DFT results

DFT-r2SCAN gives YbSnF6 (space group R-3) a Sn 5p electron count per atom (filled states) of 0.7, a band center ε_5p − EF of occupied Sn states of -9.14 eV, a F 2p electron count per atom (filled states) of 5.6 and a band center ε_2p − EF of occupied F states of -7.53 eV.